DFT results

Task: estimate the PET-MAD-S 1.6 (machine-learned potential) result for YSc5N6 (P-3m1, trigonal).
Answer: shear modulus (Hill average) 156.5 GPa, Young's modulus (Hill average) 366.0 GPa, elastic constant C11 388.8 GPa, elastic constant C12 82.59 GPa, elastic constant C13 77.53 GPa and elastic constant C33 406.3 GPa

Q: What does DFT (LDA) give for BaSrZrTiO6 (F-43m, cubic)?
A: The shear modulus (Hill average) is 106.7 GPa, the Young's modulus (Hill average) is 268.8 GPa, the highest zone-centre vibration of the computed cell is 828.9 cm⁻¹, the Poisson's ratio (Hill average) is 0.259, the longitudinal speed of sound in a polycrystal is 7.466 km/s and the transverse speed of sound in a polycrystal is 4.256 km/s.

Task: estimate the DFT (LDA) result for Pb2TeSe (P4/mmm) (remark: doubtful).
Answer: shear modulus (Hill average) 30.35 GPa, Young's modulus (Hill average) 76.72 GPa and Poisson's ratio (Hill average) 0.264

Task: estimate the DFT-PBEsol result for ordered Sn0.5Ge0.5O2 (P2_1/c, monoclinic).
Answer: shear modulus (Hill average) 118.1 GPa, Young's modulus (Hill average) 302.8 GPa, Poisson's ratio (Hill average) 0.282, longitudinal speed of sound in a polycrystal 7.372 km/s, transverse speed of sound in a polycrystal 4.065 km/s and elastic Debye temperature 628.4 K

Task: estimate the SevenNet-0 (machine-learned potential) result for Mg2Hf3O8 (P6_3mc, hexagonal).
Answer: shear modulus (Hill average) 53.36 GPa, Young's modulus (Hill average) 139.1 GPa, elastic constant C11 269.4 GPa, elastic constant C12 104.8 GPa, elastic constant C13 68.82 GPa and elastic constant C33 127.1 GPa

Task: estimate the DFT-PBE result for Ca3SiO (Pm-3m) (remark: doubtful).
Answer: shear modulus (Hill average) 49.17 GPa, Young's modulus (Hill average) 115.9 GPa, elastic constant C11 122.3 GPa, elastic constant C12 28.82 GPa, elastic constant C44 50.85 GPa and Poisson's ratio (Hill average) 0.178

Task: estimate the PET-OMat-S (machine-learned potential) result for In3GaSbN3 (Pm, monoclinic).
Answer: shear modulus (Hill average) 32.27 GPa, Young's modulus (Hill average) 84.35 GPa and highest zone-centre vibration of the computed cell 586.0 cm⁻¹

Q: What does DFT-PBEsol give for NbVO5 (Cc, monoclinic)?
A: The shear modulus (Hill average) is 60.48 GPa and the Young's modulus (Hill average) is 153.8 GPa.

Q: What does PET-OMat-S (machine-learned potential) give for Ta2NbSi6 (C222, orthorhombic)?
A: The shear modulus (Hill average) is 129.0 GPa, the Young's modulus (Hill average) is 311.9 GPa, the Poisson's ratio (Hill average) is 0.209, the longitudinal speed of sound in a polycrystal is 6.699 km/s, the transverse speed of sound in a polycrystal is 4.065 km/s and the elastic Debye temperature is 545.6 K.

Task: estimate the DFT (LDA) result for Ge5C3 (P-43m, cubic).
Answer: shear modulus (Hill average) 93.14 GPa, Young's modulus (Hill average) 229.4 GPa, highest zone-centre vibration of the computed cell 609.2 cm⁻¹, Poisson's ratio (Hill average) 0.232, Vickers hardness (empirical estimate) 14.06 GPa and longitudinal speed of sound in a polycrystal 6.773 km/s

Q: What does PET-OMAD-S (machine-learned potential) give for Hf3TiSi2C6 (P31m, trigonal)?
A: The shear modulus (Hill average) is 56.74 GPa, the Young's modulus (Hill average) is 152.8 GPa, the highest zone-centre vibration of the computed cell is 783.8 cm⁻¹, the Poisson's ratio (Hill average) is 0.346, the longitudinal speed of sound in a polycrystal is 5.643 km/s and the transverse speed of sound in a polycrystal is 2.738 km/s.

Q: What does DFT-PBEsol give for AgTaS3 (Pnma)?
A: The shear modulus (Hill average) is 16.34 GPa, the Young's modulus (Hill average) is 42.80 GPa and the Poisson's ratio (Hill average) is 0.310.

Q: What does PET-MAD-S 1.6 (machine-learned potential) give for HfTaSi (Pnma, orthorhombic)?
A: The shear modulus (Hill average) is 100.8 GPa, the Young's modulus (Hill average) is 247.1 GPa, the Poisson's ratio (Hill average) is 0.226, the longitudinal speed of sound in a polycrystal is 4.808 km/s, the transverse speed of sound in a polycrystal is 2.861 km/s and the elastic Debye temperature is 363.8 K.

Task: estimate the DFT-PBEsol result for CaPbMo2O8 (I-4, tetragonal).
Answer: shear modulus (Hill average) 30.69 GPa, Young's modulus (Hill average) 81.26 GPa, elastic constant C11 125.9 GPa and elastic constant C12 64.74 GPa

Task: estimate the PET-MAD-S 1.6 (machine-learned potential) result for TaW2MoN4 (P3m1, trigonal).
Answer: shear modulus (Hill average) 171.2 GPa, Young's modulus (Hill average) 430.7 GPa, elastic constant C11 504.2 GPa, elastic constant C12 195.1 GPa, elastic constant C13 171.3 GPa and elastic constant C33 582.8 GPa

Q: What does DFT-PBEsol give for Cd4S2TeSe (Pm, monoclinic)?
A: The shear modulus (Hill average) is 15.93 GPa, the Young's modulus (Hill average) is 43.43 GPa, the highest zone-centre vibration of the computed cell is 273.1 cm⁻¹, the energy of mixing from Cd2SSe and Cd2STe in the Pmn21 structure is 4.013 meV/atom, the Poisson's ratio (Hill average) is 0.363 and the longitudinal speed of sound in a polycrystal is 3.711 km/s.

Q: What does PET-MAD-S 1.6+D3(BJ) (machine-learned potential) give for BiSbBr6 (C2, monoclinic)?
A: The shear modulus (Hill average) is 7.07 GPa, the Young's modulus (Hill average) is 17.93 GPa and the Poisson's ratio (Hill average) is 0.268.

Task: estimate the PET-OMAD-S+D3(BJ) (machine-learned potential) result for InGaSeTe (R3m, rhombohedral).
Answer: shear modulus (Hill average) 20.10 GPa, Young's modulus (Hill average) 50.51 GPa, elastic constant C11 74.13 GPa, elastic constant C12 24.35 GPa, elastic constant C13 16.72 GPa and elastic constant C33 53.34 GPa

Task: estimate the MACE-MPA-0 (machine-learned potential) result for Al3InSb3N (R3m, rhombohedral).
Answer: shear modulus (Hill average) 16.93 GPa, Young's modulus (Hill average) 46.64 GPa, highest zone-centre vibration of the computed cell 493.6 cm⁻¹ and energy of mixing from In4Sb3N and Al4Sb3N in the P-43m structure -2.077 meV/atom

Q: What does MACE-MPA-0+D3(BJ) (machine-learned potential) give for ordered GaTe0.5Se0.5 (P-6m2, hexagonal)?
A: The shear modulus (Hill average) is 19.01 GPa, the Young's modulus (Hill average) is 47.23 GPa, the elastic constant C11 is 72.29 GPa, the elastic constant C12 is 23.09 GPa, the elastic constant C13 is 12.99 GPa and the elastic constant C33 is 43.61 GPa.

Task: estimate the DFT-PBEsol result for ordered Cd0.5Zn0.5Se (Pmc2_1, orthorhombic).
Answer: shear modulus (Hill average) 20.25 GPa, Young's modulus (Hill average) 54.41 GPa, Poisson's ratio (Hill average) 0.344, longitudinal speed of sound in a polycrystal 3.920 km/s, transverse speed of sound in a polycrystal 1.913 km/s and elastic Debye temperature 218.2 K

Q: What does PET-OMat-S (machine-learned potential) give for Ga2Al2PN3 (Fmm2, orthorhombic)?
A: The shear modulus (Hill average) is 84.29 GPa, the Young's modulus (Hill average) is 210.3 GPa, the highest zone-centre vibration of the computed cell is 620.7 cm⁻¹ and the energy of mixing from GaAlP2 and GaAlN2 in the P-4m2 structure is 179.4 meV/atom.

Q: What does MACE-MPA-0 (machine-learned potential) give for Sn2Si4C5Ge (P3m1, trigonal)?
A: The shear modulus (Hill average) is 72.37 GPa, the Young's modulus (Hill average) is 185.3 GPa, the elastic constant C11 is 221.1 GPa, the elastic constant C12 is 77.11 GPa, the elastic constant C13 is 95.24 GPa and the elastic constant C33 is 308.0 GPa.

Q: What does GFN1-xTB (tight binding) give for Ga4PAs2Sb (Pmm2, orthorhombic)?
A: The shear modulus (Hill average) is 29.73 GPa, the Young's modulus (Hill average) is 76.46 GPa, the highest zone-centre vibration of the computed cell is 301.1 cm⁻¹, the Poisson's ratio (Hill average) is 0.286, the Vickers hardness (empirical estimate) is 4.490 GPa and the longitudinal speed of sound in a polycrystal is 4.508 km/s.

Task: estimate the rVV10 result for ordered W0.25Mo0.75O3 (Pm, monoclinic).
Answer: shear modulus (Hill average) 45.97 GPa and Young's modulus (Hill average) 110.1 GPa

Task: estimate the PET-OMAD-S (machine-learned potential) result for WRuN (P4/nmm, tetragonal).
Answer: shear modulus (Hill average) 132.8 GPa, Young's modulus (Hill average) 350.7 GPa, elastic constant C11 644.0 GPa, elastic constant C12 216.5 GPa, elastic constant C13 189.8 GPa and elastic constant C33 485.4 GPa

Task: estimate the DFT-PBE result for In6AsP2Sb3 (P31m, trigonal) (remark: doubtful: the k-mesh, or the interpolation on it, may be too coarse).
Answer: shear modulus (Hill average) 22.19 GPa, Young's modulus (Hill average) 56.89 GPa, Poisson's ratio (Hill average) 0.282, Vickers hardness (empirical estimate) 3.350 GPa, longitudinal speed of sound in a polycrystal 3.758 km/s and transverse speed of sound in a polycrystal 2.070 km/s

Task: estimate the EAM (force field) result for CoPtNi (P4/nmm, tetragonal).
Answer: shear modulus (Hill average) 56.40 GPa, Young's modulus (Hill average) 154.1 GPa, elastic constant C11 292.0 GPa, elastic constant C12 138.5 GPa, elastic constant C13 175.1 GPa and elastic constant C33 196.1 GPa

Q: What does PET-OMat-S (machine-learned potential) give for In2PAs (Pmn21)?
A: The shear modulus (Hill average) is 28.26 GPa and the Young's modulus (Hill average) is 71.89 GPa.

Q: What does DFT-PBEsol give for Cd5S2Se2Te (I-4m2, tetragonal)?
A: The shear modulus (Hill average) is 15.61 GPa, the Young's modulus (Hill average) is 42.61 GPa, the elastic constant C11 is 80.39 GPa, the elastic constant C12 is 32.63 GPa and the elastic constant C13 is 46.41 GPa.

Task: estimate the PET-OMAD-S (machine-learned potential) result for BaPd2PAs (P4/mmm, tetragonal).
Answer: shear modulus (Hill average) 28.73 GPa, Young's modulus (Hill average) 73.94 GPa, elastic constant C11 133.4 GPa, elastic constant C12 28.96 GPa, elastic constant C13 40.67 GPa and elastic constant C33 61.55 GPa

Q: What does rigid-ion Morse (force field) give for GeTiO4 (Pmmm, orthorhombic)?
A: The shear modulus (Hill average) is 145.9 GPa and the Young's modulus (Hill average) is 367.1 GPa.